First-principles data

At the r²SCAN level, an O atom (bonded to 4 In; 2.53 Å from the defect) at interstitial H (charge -1; as a hydroxyl; nearest metals In at 2.5 Å, In at 2.6 Å, In at 2.7 Å, In at 2.8 Å and In at 2.9 Å) in amorphous In2O3 (a-In2O3) (remark: such values missed their lab check; a learned potential made the glass; it may ionize in a larger cell; metals trap two of the electrons, and in HSE06 such forms are almost never as stable as charge +1; includes a lasting rearrangement of the glass; the sign means little, as η is near 1) shows a ¹⁷O NMR quadrupolar coupling parameter C_Q of 2.42 MHz and an EFG asymmetry parameter η of 0.95.